{"formula": "NbSn4S8Se2", "sg": "P3m1", "xc": "OFR2", "remark": "doubtful: it includes the strain energy of another functional's geometry", "E_form [eV/atom]": -0.58}